Crystal & Case & Theory & Remark & Result \\
\hline
Al(acac)(CH$_3$)$_2$ adspecies on the (111) surface of Al/Sc-terminated Al$_3$Sc & acac: acetylacetonate & rev-vdW-DF2 & - & nearest-neighbour distance from adsorbate Al to surface Al 2.75 angstrom; smallest bond length between Al of the adsorbate and Sc of the surface 3.03 angstrom; smallest bond length between C of the adsorbate and Sc of the surface 2.71 angstrom; smallest bond length between H of the adsorbate and Sc of the surface 2.25 angstrom; smallest bond length between O of the adsorbate and Al of the surface 1.91 angstrom; smallest bond length between O of the adsorbate and Sc of the surface 2.12 angstrom \\
Al(CH3)2Cp adsorbed on Al-terminated γ-TiAl(110) & - & rev-vdW-DF2 & some starts fell apart, so it may be short-lived & nearest-neighbour distance from adsorbate Al to surface Al 2.60 angstrom; smallest bond length between Al of the adsorbate and Ti of the surface 2.83 angstrom; smallest bond length between C of the adsorbate and Al of the surface 2.28 angstrom; maximum Al-C bond length within the adsorbate 2.17 angstrom; length of the longest C-C bond within the adsorbed species 1.45 angstrom \\
AlH$_2$I* on Al-terminated Al$_3$Ti(110) & - & rev-vdW-DF2 & - & nearest-neighbour distance from adsorbate Al to surface Al 2.61 angstrom; smallest bond length between Al of the adsorbate and Ti of the surface 2.66 angstrom; smallest bond length between H of the adsorbate and Al of the surface 1.75 angstrom; maximum Al-H bond length within the adsorbate 1.79 angstrom; intra-adsorbate Al–I bond length 2.60 angstrom \\
Al(N(CH3)2)Cp adsorbed on Al-terminated θ-CuAl2(001) & - & rev-vdW-DF2 & - & nearest-neighbour distance from adsorbate Al to surface Al 2.57 angstrom; smallest bond length between N of the adsorbate and Al of the surface 2.02 angstrom; intra-adsorbate Al–N bond length 1.98 angstrom; intra-adsorbate C–N bond length 1.48 angstrom; length of the longest C-C bond within the adsorbed species 1.46 angstrom; intra-adsorbate Al–C bond length 2.08 angstrom \\